At the DFT-r2SCAN level, an O atom (bonded to 1 Ga and 3 Zn at 1.88 to 2.42 Å) in amorphous Ga-Zn oxide (Ga:Zn = 1:2) (defect-free, quenched sample 7) (remark: such values missed their lab check; a learned potential made the glass; the sign means little, as η is near 1) shows a nuclear quadrupole coupling constant C_Q of ¹⁷O of 3.85 MHz and an EFG tensor asymmetry of 0.95.